First-principles data

## NiCp2 adsorbed on bare W(110), molecularly adsorbed at 0.88 per nm²
vdW-DF2 results
remark: partly dissociated, with a bond stretched by over 18%
shortest adsorbate–surface Ni–W distance: 2.50 Å